Simulation summary

* cubic In2O3, Ga–Mo defect pair (Ga_In–Mo_In), charge +1, spin 1, on the In site with 6 O at a mean 2.18 Å and the In site with 6 O at a mean 2.19 Å, about C1 symmetry, nucleus: In with 6 O at 2.13 to 2.27 Å, 3.33 Å from the atom with the most spin: DD-PBE0 on HSE06 geometries (remark: the isotropic part lacks core polarization) Fermi contact hyperfine parameter a of ¹¹⁵In 88.5 MHz, axial hyperfine parameter b for indium-115 (with A∥ = a + 2b) 1.25 MHz